Calculated properties

Formula & Space group & Functional & Remark & Magnetic moment per atom [μB per atom] \\
\hline
LiFe6SnGe3 & R3m & DFT-PBEsol & doubtful & 0.9 \\
Sr3Co2MoO9 & P63/mmc & PBE+U & - & 0.0 \\
Cs2TiPCl & P-6m2 & DFT-PBEsol & - & 0.4 \\
Cs$_{3}$ErBr$_{6}$ & Fm-3m & DFT (r2SCAN) & - & 0.3 \\